First-principles data

[DD-PBE0 on HSE06 geometries] diamond cubic Si [Fd-3m], Sb on Si's site next to interstitial N, charge +1, spin 1/2, about Cs symmetry, nucleus: Si with 1 N at 1.73 Å and 2 Si at 2.29 Å, with the most spin (remark: sensitive to the k-mesh; the isotropic part lacks core polarization): isotropic hyperfine constant a(²⁹Si) = -119 MHz, ²⁹Si anisotropic HFCC A_aniso (A∥ = A_iso + 2A_aniso) = -43.8 MHz